formula; space group; theory; static permittivity
Ba3Mo2O2(PO4)4; P-1, no. 2; r2SCAN+U and HSE06; 11
MgFeGaO4; Imma, no. 74; r2SCAN+U and HSE06; 12
MnSiON; Pca21; r2SCAN+U and HSE06; 11
PtCrTaO6; P4_2nm, no. 102; PBEsol+U; 17
Ca6TiO8; Fm-3m, no. 225; DFT-r2SCAN; 15
Pb3TiO5; P2_1, no. 4; DFT-r2SCAN; 19
NiCoF4; Cmmm, no. 65; r2SCAN+U and HSE06; 5
ZnNiSnO4; Imma, no. 74; r2SCAN+U and PBEsol+U; 10
Ca2Fe(PO4)2·4H2O; P-1, no. 2; r2SCAN+U and HSE06; 7
Te2SeO7; Pmn2_1, no. 31; r2SCAN and r2SCAN+rVV10; 14
Ba2TaO5; Pnma; r2SCAN and HSE06; 21
LiAlMo2O8; P-1; DFT-r2SCAN; 9
NaY(PO4)F; C2/m, no. 12; DFT-r2SCAN; 10
bismuth copper oxyselenide (BiCuOSe); P4/nmm, no. 129; DFT-r2SCAN; 104
BaSrCa2S4; Imma; r2SCAN and r2SCAN+rVV10; 11
LaMo2O7F; P2/c, no. 13; DFT-r2SCAN; 14
Ta3AsP6O24; R3; DFT-r2SCAN; 18
Sr2Cu3O4Br2; I4/mmm, no. 139; PBEsol+U; 10
Ba2Fe2OSe2F2; I4/mmm, no. 139; r2SCAN and HSE06; 15
InGaSeS; P-3m1, no. 164; r2SCAN and r2SCAN+rVV10; 9
thallium(I) perchlorate (TlClO4); Pnma, no. 62; DFT-r2SCAN; 10
Ca2ZnZrS5; Cmc2_1, no. 36; DFT-r2SCAN; 24
Na3BiMg2O6; C2/m, no. 12; DFT-r2SCAN; 9
BaAsO3; P1, no. 1; DFT-r2SCAN; 10